| crystal | space group | case | method | incompressibility [GPa] |
|---|---|---|---|---|
| LaTeF | P4/nmm | - | SevenNet-l3i5 (machine-learned potential) | 66 |
| intermetallic Hf2NbGa2 | P4/mbm, no. 127 | fixed Ta2NbGa2 cell | DFT-PBEsol | 212 |